Computed values

formula  space group  system  functional  density of electronic states g(E) within roughly 0.2 eV on either side of the Fermi level [states/eV per atom]
RuAl  -  (110) film, about 12 Å thick, with Zr for the outermost Al  DFT-PBE  0.767
tetragonal NiCoTiSi2(100) surface  I-4m2  7.1 Å thick  DFT-PBEsol  0.852
orthorhombic RuOsB4(110) surface  Pmm2  7.3 Å thick  vdW-DF  0.304
Mo6C5  C2/m  (110) surface, 8.8 Å film  DFT-r2SCAN  0.411